Calculated properties

NaLiSe (F-43m), -2.25% biaxial strain in the (001) plane by GW (G0W0@PBE) → calculated minimum direct energy gap 4.170 eV
ordered Mg0.75Zn0.25O (Pm-3m, no. 221), P = 10 GPa by GW (G0W0@PBE) → calculated minimum direct energy gap 6.121 eV
InAuSb2 (R3m, no. 160) by RPBE+D3 → formation energy from the elements 0.1 eV/atom
ZnTe (P6222, no. 180) by PET-OMAD-S (machine-learned potential) → lowest zone-center optical phonon frequency (negative if imaginary) 46.81 1/cm